DFT results

Compound  System  Functional  Remark  Result
a-SiO2 with a free-OH surface coverage of 1.4 groups/nm²  etch step (*O)3Si(OH) + HF(g) + HF(g) → (*O)3SiF + HF(g) + H2O(g) (HF replacing OH, with a second HF as the proton's relay), at the Si that starts bonded to O at 1.62, O at 1.64, O at 1.64 and O at 1.66 Å, whose 1.62 Å bond breaks, 1.45 nm² cell  rev-vdW-DF2//r2SCAN+rVV10  not checked against measurements; one patch of a glass that a learned potential made; one site of one small amorphous model; the surface is metastable, as it has a lower form  combined adsorption energy E_ads of both molecules in the pre-reaction complex (negative if favourable) -0.91 eV
Si(111) with a single hydrogen atom chemisorbed on each first-layer silicon atom  etch step (*Si)SiHCl2 + HF(g) + H2O(g) → *SiH + H2O(g) + SiHCl2F(g) (HF breaking the last Si-Si back bond, with H2O as the proton's relay), 1.15 nm² cell  RPBE//r2SCAN+rVV10  not checked against measurements  combined adsorption energy E_ads of both molecules in the pre-reaction complex (negative if favourable) -0.28 eV; overall reaction energy (isolated reactants to isolated products) -1.41 eV; energy change on forming the adsorbed products from the separated reactants -1.25 eV; energy cost of releasing both volatile products from the surface into the gas phase -0.16 eV
beta-Si3N4 (10-10) surface bearing 4.5 NH2 and 4.5 NH per nm²  etch step (*N)2SiF2 + HF(g) + NH3(g) → (*N)SiF3 + *NH + NH3(g) (HF breaking the Si-N back bond, with NH3 as the proton's relay; once the site has reacted with 1 HF), 1.32 nm² cell  RPBE//r2SCAN+rVV10  not checked against measurements  combined adsorption energy of the two reactant molecules before reaction (negative = exothermic) -0.66 eV; overall reaction energy, separated reactants to separated products -0.67 eV; energy of the adsorbed product state with respect to the separated reactants -0.66 eV; energy of the desorbed gaseous product relative to its adsorbed state 0.00 eV